Computed values

Task: estimate the HSE06 result for the In–vacancy pair in diamond cubic Si (charge -1, spin 1, about D3d symmetry, nucleus: Si with 4 Si at 2.36 to 2.38 Å, 3.94 Å from the atom with the most spin, mean of 6 alike) (remark: the isotropic part lacks core polarization).
Answer: ²⁹Si isotropic hyperfine coupling constant -5.12 MHz and ²⁹Si dipolar hyperfine coupling T (A∥ = a_iso + 2T) -0.92 MHz